Simulation summary

formula  case  functional  remark  result
the reaction HCHO* → CH2* + O* on Ru(0001) precovered with 2.9 tmm per nm²  1.02 nm² cell, tmm: trimethylenemethane  harmonic transition-state theory on r2SCAN+rVV10//rev-vdW-DF2  the same calculation in rev-vdW-DF2 missed its lab check on clean surfaces' barriers; any barrier to entering the layer is left out  log10 of the reaction probability per collision from the gas (300 °C, if the layer doesn't block it) -2.9
reaction Rh(hfac)(CO)2* → Rh(hfac)(CO)* + CO* on Rh(111) precovered with 11.4 Al per nm²  1.57 nm² cell, hfac: hexafluoroacetylacetonate  harmonic transition-state theory on r2SCAN+rVV10//rev-vdW-DF2  the same calculation in rev-vdW-DF2 missed its lab check on clean surfaces' barriers; the layer has a lower arrangement that the search missed; the surface itself rearranges; the search may have missed a lower arrangement of the layer; the slab's lower magnetic state isn't used; may be too fast, as any rise to the separated fragments isn't counted  log10 of the reaction probability per collision from the gas (300 °C) 0.0
dissociation of adsorbed MoO2Br2 into MoO2Br* and Br* on Si-terminated MoSi2(112) (tetragonal phase) bearing 6.5 CH3 per nm²  1.24 nm² cell  harmonic transition-state theory on optB88-vdW//rev-vdW-DF2  the same calculation in rev-vdW-DF2 missed its lab check on clean surfaces' barriers; the layer has a lower arrangement that the search missed; the saddle has no imaginary mode on a rigid slab; the surface itself rearranges; the layer rearranges into a higher form than its reference, and a lower one may exist; may include a further rebuilding of the surface; may be too fast, as any rise to the separated fragments isn't counted  log10 of the reaction probability per collision from the gas (300 °C, if the layer doesn't block it) 0.0
*CH3CH2I → *CH3CHI + *H on Mo(110) predosed with fluorine to 10.7 atoms nm⁻²  1.12 nm² cell  harmonic transition-state theory on optB88-vdW//rev-vdW-DF2  the same calculation in rev-vdW-DF2 missed its lab check on clean surfaces' barriers; the layer has a lower arrangement that the search missed; the layer rearranges into a higher form than its reference, and a lower one may exist; any barrier to entering the layer is left out  log10 of the reaction probability per collision from the gas (300 °C, if the layer doesn't block it) -5.6
reaction Ir(EtCp)(CO)2* → Ir(cyclo[C(CHCH3)CHCHCHCH])(CO)2* + H* on Ir(111) precovered with 5.6 CO per nm²  1.61 nm² cell  harmonic transition-state theory on rev-vdW-DF2  this method missed its lab check on clean surfaces' barriers; any barrier to entering the layer is left out; may be too fast, as any rise to the separated fragments isn't counted  log10 of the reaction probability per collision from the gas (300 °C, if the layer doesn't block it) 0.0